DFT results

When the vacancy-aluminum pair ($\mathrm{v_{O}}$–$\mathrm{Al_{Si}}$) in orthorhombic disilicon dinitride oxide (space group Cmc2$_{1}$, no. 36) (defect charge +1, C1 point symmetry) is calculated with RPBE at r²SCAN's lattice, the average Al–N bond length over 3 bonds to the defect Al is 1.766 Å.